Simulation summary

[HISS] c-silicon, S-Ge pair (S_{Si}–Ge_{Si}), μ_tot(q = +2) = 0 μB, μ_tot(q = +1) = 1 μB (remark: such values missed their lab check): relaxation energy (charge +2, from the geometry of charge +1) = 0.24 eV, Huang Rhys factor (charge +2, from the geometry of charge +1) = 11, effective phonon energy (charge +2, along the +2/+1 configuration coordinate) = 22 meV, relaxation energy (charge +1, from the geometry of charge +2) = 0.17 eV, Huang Rhys factor (charge +1, from the geometry of charge +2) = 8.4, effective phonon energy (charge +1, along the +2/+1 configuration coordinate) = 20 meV
[HSE] C (carbon) in Fd-3m, #227, Mg-vacancy complex (Vac_{C}–Mg_{C}), spin state with total moment 0 μB for defect charge 0 and 1 μB for defect charge -1, metastable form of the defect at charge -1 (remark: may be a broken-symmetry spin state; such values missed their lab check): relaxation energy (charge 0, from the geometry of charge -1) = 0.15 eV, Huang Rhys factor (charge 0, from the geometry of charge -1) = 1.9, effective phonon energy (charge 0, along the 0/-1 configuration coordinate) = 77 meV, relaxation energy (charge -1, from the geometry of charge 0) = 0.13 eV, Huang Rhys factor (charge -1, from the geometry of charge 0) = 1.7, effective phonon energy (charge -1, along the 0/-1 configuration coordinate) = 78 meV
[DD-r2SCAN] c-boron nitride, N-on-B antisite (N_{B}), spin state with total moment 1 μB for defect charge -1 and 0 μB for defect charge -2, metastable form of the defect at charge -1 (remark: such values missed their lab check): relaxation energy (charge -1, from the geometry of charge -2) = 0.77 eV, Huang Rhys factor (charge -1, from the geometry of charge -2) = 9.1, effective phonon energy (charge -1, along the -1/-2 configuration coordinate) = 76 meV, relaxation energy (charge -2, from the geometry of charge -1) = 0.95 eV, Huang Rhys factor (charge -2, from the geometry of charge -1) = 10, effective phonon energy (charge -2, along the -1/-2 configuration coordinate) = 85 meV
[DD-r2SCAN] HfO2 in Pca21, Si on Hf's site, net spin 1 μB at charge -1 and 0 μB at charge -2 (remark: such values missed their lab check): relaxation energy (charge -1, from the geometry of charge -2) = 1.44 eV, Huang Rhys factor (charge -1, from the geometry of charge -2) = 33, effective phonon energy (charge -1, along the -1/-2 configuration coordinate) = 40 meV, relaxation energy (charge -2, from the geometry of charge -1) = 1.17 eV, Huang Rhys factor (charge -2, from the geometry of charge -1) = 28, effective phonon energy (charge -2, along the -1/-2 configuration coordinate) = 36 meV
[DD-r2SCAN] wurtzite gallium nitride in P63mc, #186, Ge-F pair (Ge_{Ga}–F_{N}), μ_tot(q = +2) = 1 μB, μ_tot(q = +1) = 0 μB (remark: one charge is never the lowest (negative U); the pair isn't bound at some charges; such values missed their lab check): relaxation energy (charge +2, from the geometry of charge +1) = 1.01 eV, Huang Rhys factor (charge +2, from the geometry of charge +1) = 29, effective phonon energy (charge +2, along the +2/+1 configuration coordinate) = 32 meV, relaxation energy (charge +1, from the geometry of charge +2) = 1.04 eV, Huang Rhys factor (charge +1, from the geometry of charge +2) = 29, effective phonon energy (charge +1, along the +2/+1 configuration coordinate) = 33 meV
[HISS] beta-Ga2O3 in C2/m, Na on Ga's site, on the Ga site with 6 O neighbours at a mean 2.00 Å, net spin 1 μB at charge +1 and 0 μB at charge 0 (remark: such values missed their lab check): relaxation energy (charge +1, from the geometry of charge 0) = 1.38 eV, Huang Rhys factor (charge +1, from the geometry of charge 0) = 38, effective phonon energy (charge +1, along the +1/0 configuration coordinate) = 32 meV, relaxation energy (charge 0, from the geometry of charge +1) = 1.50 eV, Huang Rhys factor (charge 0, from the geometry of charge +1) = 36, effective phonon energy (charge 0, along the +1/0 configuration coordinate) = 37 meV
[HISS] InGaZnO4 (IGZO) in P2/m, #10, F-Hf pair (F_{i}–Hf_{In}), ordered-cation cell, In site, coordination number 6 (O), d_avg = 2.19 Å, M = 0 μB (q = +2), M = 1 μB (q = +1) (remark: the same atoms are lower as another defect; a lower electronic state was found; such values missed their lab check): relaxation energy (charge +2, from the geometry of charge +1) = 2.48 eV, Huang Rhys factor (charge +2, from the geometry of charge +1) = 49, effective phonon energy (charge +2, along the +2/+1 configuration coordinate) = 49 meV, effective phonon energy (charge +1, along the +2/+1 configuration coordinate) = 34 meV
[HSE] zinc-blende SiGe in F-43m, #216, germanium divacancy (Vac_{Ge}–Vac_{Ge}), chemically ordered alloy, total spin moment of 0 μ_B in the 0 charge state and 1 μ_B in the -1 charge state (remark: the same atoms are lower as another defect; the spin is unsure; may be a broken-symmetry spin state; such values missed their lab check): relaxation energy (charge 0, from the geometry of charge -1) = 0.15 eV, Huang Rhys factor (charge 0, from the geometry of charge -1) = 9.0, effective phonon energy (charge 0, along the 0/-1 configuration coordinate) = 16 meV, relaxation energy (charge -1, from the geometry of charge 0) = 0.21 eV, Huang Rhys factor (charge -1, from the geometry of charge 0) = 11, effective phonon energy (charge -1, along the 0/-1 configuration coordinate) = 19 meV
[HSE] rutile (titanium dioxide), Ti-site Ru (Ru_{Ti}), μ_tot(q = +2) = 2 μB, μ_tot(q = +1) = 3 μB (remark: depends on the cell's size; such values missed their lab check): relaxation energy (charge +2, from the geometry of charge +1) = 0.73 eV, Huang Rhys factor (charge +2, from the geometry of charge +1) = 20, effective phonon energy (charge +2, along the +2/+1 configuration coordinate) = 28 meV, relaxation energy (charge +1, from the geometry of charge +2) = 0.97 eV, Huang Rhys factor (charge +1, from the geometry of charge +2) = 27, effective phonon energy (charge +1, along the +2/+1 configuration coordinate) = 29 meV
[DD-r2SCAN] wurtzite ZnO in P63mc, Te on O's site, net spin 0 μB at charge +4 and 1 μB at charge +3, in a metastable form at charge +3 (remark: the same atoms are lower as another defect; a lower electronic state was found; one charge is never the lowest (negative U); an unsure charge correction; such values missed their lab check): relaxation energy (charge +4, from the geometry of charge +3) = 1.93 eV, relaxation energy (charge +3, from the geometry of charge +4) = 1.37 eV
[HISS] α-alumina, Ag interstitial (Ag_{i}), μ_tot(q = +1) = 0 μB, μ_tot(q = 0) = 1 μB (remark: the same atoms are lower as another defect; one charge is never the lowest (negative U); such values missed their lab check): relaxation energy (charge +1, from the geometry of charge 0) = 1.71 eV, Huang Rhys factor (charge +1, from the geometry of charge 0) = 52, effective phonon energy (charge +1, along the +1/0 configuration coordinate) = 27 meV, effective phonon energy (charge 0, along the +1/0 configuration coordinate) = 34 meV, emission width at 0 K (hole capture at charge 0) = 0.63 eV
[DD-r2SCAN] rhombohedral LaAlO3, Bi on Al's site, net spin 0 μB at charge +2 and 1 μB at charge +1 (remark: one charge is never the lowest (negative U); such values missed their lab check): relaxation energy (charge +2, from the geometry of charge +1) = 1.36 eV, Huang Rhys factor (charge +2, from the geometry of charge +1) = 20, effective phonon energy (charge +2, along the +2/+1 configuration coordinate) = 64 meV, relaxation energy (charge +1, from the geometry of charge +2) = 1.50 eV, Huang Rhys factor (charge +1, from the geometry of charge +2) = 23, effective phonon energy (charge +1, along the +2/+1 configuration coordinate) = 63 meV
[DD-r2SCAN] zinc-blende GaAs in F-43m, Rh on Ga's site, net spin 2 μB at charge 0 and 3 μB at charge -1 (remark: the spin is unsure; such values missed their lab check): relaxation energy (charge 0, from the geometry of charge -1) = 0.13 eV, Huang Rhys factor (charge 0, from the geometry of charge -1) = 8.7, effective phonon energy (charge 0, along the 0/-1 configuration coordinate) = 14 meV, relaxation energy (charge -1, from the geometry of charge 0) = 0.14 eV, Huang Rhys factor (charge -1, from the geometry of charge 0) = 9.1, effective phonon energy (charge -1, along the 0/-1 configuration coordinate) = 14 meV
[DD-r2SCAN] α-quartz GeO2 in P3121, interstitial H, net spin 0 μB at charge +1 and 1 μB at charge 0 (remark: one charge is never the lowest (negative U); such values missed their lab check): relaxation energy (charge +1, from the geometry of charge 0) = 2.69 eV, Huang Rhys factor (charge +1, from the geometry of charge 0) = 100, effective phonon energy (charge +1, along the +1/0 configuration coordinate) = 25 meV, effective phonon energy (charge 0, along the +1/0 configuration coordinate) = 23 meV, emission width at 0 K (hole capture at charge 0) = 0.60 eV
[HISS] bixbyite yttrium oxide, Y-site Sn (Sn_{Y}), Y site in a shell of 6 O, mean radius 2.28 Å, charge states +1 and 0 with net moments of 0 μB and 1 μB respectively (remark: one charge is never the lowest (negative U); such values missed their lab check): relaxation energy (charge +1, from the geometry of charge 0) = 1.73 eV, Huang Rhys factor (charge +1, from the geometry of charge 0) = 29, effective phonon energy (charge +1, along the +1/0 configuration coordinate) = 58 meV, effective phonon energy (charge 0, along the +1/0 configuration coordinate) = 45 meV
[r²SCAN] cubic indium phosphide in F-43m, #216, In-site Tc (Tc_{In}), μ_tot(q = +2) = 2 μB, μ_tot(q = +1) = 1 μB (remark: one charge would lose its carrier to a band; such values missed their lab check): relaxation energy (charge +2, from the geometry of charge +1) = 0.08 eV, Huang Rhys factor (charge +2, from the geometry of charge +1) = 4.0, effective phonon energy (charge +2, along the +2/+1 configuration coordinate) = 17 meV, relaxation energy (charge +1, from the geometry of charge +2) = 0.09 eV, Huang Rhys factor (charge +1, from the geometry of charge +2) = 4.1, effective phonon energy (charge +1, along the +2/+1 configuration coordinate) = 18 meV
[HISS] 4H-silicon carbide, C-Mg pair (C_{i}–Mg_{Si}), quasi-cubic (k) Si site, total magnetic moment 0 μB for q = +2 and 1 μB for q = +1, metastable configuration for q = +1 (remark: the same atoms are lower as another defect; such values missed their lab check): relaxation energy (charge +2, from the geometry of charge +1) = 0.68 eV, Huang Rhys factor (charge +2, from the geometry of charge +1) = 14, effective phonon energy (charge +2, along the +2/+1 configuration coordinate) = 44 meV, relaxation energy (charge +1, from the geometry of charge +2) = 0.64 eV, Huang Rhys factor (charge +1, from the geometry of charge +2) = 13, effective phonon energy (charge +1, along the +2/+1 configuration coordinate) = 47 meV
[HISS] wurtzite aluminum nitride in P63mc, #186, H-Ti pair (H_{i}–Ti_{Al}), spin state with total moment 0 μB for defect charge +2 and 1 μB for defect charge +1, metastable form of the defect at charge +1 (remark: one charge is never the lowest (negative U); the pair isn't bound at some charges; such values missed their lab check): relaxation energy (charge +2, from the geometry of charge +1) = 0.96 eV, Huang Rhys factor (charge +2, from the geometry of charge +1) = 12, effective phonon energy (charge +2, along the +2/+1 configuration coordinate) = 74 meV, relaxation energy (charge +1, from the geometry of charge +2) = 0.97 eV, Huang Rhys factor (charge +1, from the geometry of charge +2) = 13, effective phonon energy (charge +1, along the +2/+1 configuration coordinate) = 69 meV
[DD-r2SCAN] A-type lanthanum oxide, La-site Cr (Cr_{La}), μ_tot(q = +2) = 1 μB, μ_tot(q = +1) = 2 μB (remark: such values missed their lab check): relaxation energy (charge +2, from the geometry of charge +1) = 1.25 eV, Huang Rhys factor (charge +2, from the geometry of charge +1) = 33, effective phonon energy (charge +2, along the +2/+1 configuration coordinate) = 34 meV, relaxation energy (charge +1, from the geometry of charge +2) = 1.31 eV, Huang Rhys factor (charge +1, from the geometry of charge +2) = 35, effective phonon energy (charge +1, along the +2/+1 configuration coordinate) = 34 meV
[HSE] β-silicon nitride, vacancy-Hf pair (Vac_{N}–Hf_{Si}), N site in a shell of 3 Si, mean radius 1.74 Å, charge states -2 and -3 with net moments of 1 μB and 0 μB respectively (remark: such values missed their lab check): relaxation energy (charge -2, from the geometry of charge -3) = 1.16 eV, Huang Rhys factor (charge -2, from the geometry of charge -3) = 21, effective phonon energy (charge -2, along the -2/-3 configuration coordinate) = 48 meV, relaxation energy (charge -3, from the geometry of charge -2) = 0.71 eV, Huang Rhys factor (charge -3, from the geometry of charge -2) = 16, effective phonon energy (charge -3, along the -2/-3 configuration coordinate) = 35 meV
[r²SCAN] α-quartz silica in P3221, #154, vacancy-Al pair (Vac_{O}–Al_{Si}), spin state with total moment 0 μB for defect charge +1 and 1 μB for defect charge 0, metastable form of the defect at charge 0 (remark: one charge is never the lowest (negative U); such values missed their lab check): relaxation energy (charge +1, from the geometry of charge 0) = 1.73 eV
[r²SCAN] 2H-WSe2 in P63/mmc, Re on W's site, net spin 0 μB at charge +1 and 1 μB at charge 0 (remark: from an extrapolated curve; such values missed their lab check): relaxation energy (charge 0, from the geometry of charge +1) = 0.14 eV, Huang Rhys factor (charge 0, from the geometry of charge +1) = 11
[r2SCAN with HSE06 band edges] zinc-blende boron phosphide, B-site Fe (Fe_{B}) (remark: unreliable, as a larger cell changes the relaxation energy greatly; this method missed its lab check on levels): relaxation energy (electron capture at charge +1) = 0.24 eV
[HSE] bixbyite indium oxide in Ia-3, #206, In-site Tc (Tc_{In}), 6-fold O-coordinated In site, mean distance 2.18 Å, total magnetic moment 2 μB for q = +2 and 3 μB for q = +1, metastable configuration for q = +2 (remark: such values missed their lab check): relaxation energy (charge +2, from the geometry of charge +1) = 0.84 eV, Huang Rhys factor (charge +2, from the geometry of charge +1) = 17, effective phonon energy (charge +2, along the +2/+1 configuration coordinate) = 45 meV, relaxation energy (charge +1, from the geometry of charge +2) = 0.94 eV, Huang Rhys factor (charge +1, from the geometry of charge +2) = 19, effective phonon energy (charge +1, along the +2/+1 configuration coordinate) = 45 meV
[HISS] cubic BAs in F-43m, Sc on B's site, net spin 1 μB at charge +1 and 0 μB at charge 0 (remark: it has rearranged away from the named sites; from an extrapolated curve; such values missed their lab check): relaxation energy (charge +1, from the geometry of charge 0) = 0.61 eV
[r²SCAN] monoclinic ZrO2 in P21/c, Se on O's site, on the O site with 4 Zr neighbours at a mean 2.21 Å, net spin 1 μB at charge +5 and 0 μB at charge +4 (remark: it has rearranged away from the named sites; one charge is never the lowest (negative U); an unsure charge correction; one charge would lose its carrier to a band; from an extrapolated curve; such values missed their lab check): relaxation energy (charge +5, from the geometry of charge +4) = 0.64 eV, Huang Rhys factor (charge +5, from the geometry of charge +4) = 16
[HISS] hafnon (hafnium silicate), Hf-site Sn (Sn_{Hf}), μ_tot(q = -1) = 1 μB, μ_tot(q = -2) = 0 μB (remark: one charge is never the lowest (negative U); such values missed their lab check): relaxation energy (charge -1, from the geometry of charge -2) = 1.40 eV, Huang Rhys factor (charge -1, from the geometry of charge -2) = 28, effective phonon energy (charge -1, along the -1/-2 configuration coordinate) = 45 meV, relaxation energy (charge -2, from the geometry of charge -1) = 1.43 eV, Huang Rhys factor (charge -2, from the geometry of charge -1) = 30, effective phonon energy (charge -2, along the -1/-2 configuration coordinate) = 43 meV
[DD-RSH-CAM] 2H-tungsten disulfide in P63/mmc, #194, W-site Cr (Cr_{W}) (remark: unreliable, as a larger cell changes the relaxation energy greatly; this method missed its lab check on levels): relaxation energy (hole capture at charge -1) = 0.11 eV
[r²SCAN] HfZrO4 (HZO) in Pc, #7, H-Mg pair (H_{i}–Mg_{Hf}), spin state with total moment 1 μB for defect charge 0 and 0 μB for defect charge -1, metastable form of the defect at charge -1 (remark: one charge is never the lowest (negative U); from an extrapolated curve; such values missed their lab check): relaxation energy (charge 0, from the geometry of charge -1) = 0.84 eV, Huang Rhys factor (charge 0, from the geometry of charge -1) = 22
[DD-r2SCAN] MgO (magnesium oxide) in Fm-3m, #225, O-site C (C_{O}), μ_tot(q = +1) = 3 μB, μ_tot(q = 0) = 2 μB (remark: such values missed their lab check): relaxation energy (charge +1, from the geometry of charge 0) = 1.27 eV, Huang Rhys factor (charge +1, from the geometry of charge 0) = 19, effective phonon energy (charge +1, along the +1/0 configuration coordinate) = 58 meV, relaxation energy (charge 0, from the geometry of charge +1) = 1.31 eV, Huang Rhys factor (charge 0, from the geometry of charge +1) = 19, effective phonon energy (charge 0, along the +1/0 configuration coordinate) = 61 meV
[r²SCAN] sinoite (disilicon dinitride oxide), Si-site Ti (Ti_{Si}), μ_tot(q = -1) = 1 μB, μ_tot(q = -2) = 2 μB (remark: one charge is never the lowest (negative U); the spin is unsure; one charge would lose its carrier to a band; such values missed their lab check): relaxation energy (charge -1, from the geometry of charge -2) = 0.85 eV, Huang Rhys factor (charge -1, from the geometry of charge -2) = 15, effective phonon energy (charge -1, along the -1/-2 configuration coordinate) = 47 meV, effective phonon energy (charge -2, along the -1/-2 configuration coordinate) = 42 meV, emission width at 0 K (hole capture at charge -2) = 0.58 eV
[DD-r2SCAN] rutile tin dioxide, O vacancy defect (Vac_{O}), μ_tot(q = +2) = 0 μB, μ_tot(q = +1) = 1 μB (remark: from an extrapolated curve; such values missed their lab check): relaxation energy (charge +1, from the geometry of charge +2) = 0.89 eV, Huang Rhys factor (charge +1, from the geometry of charge +2) = 29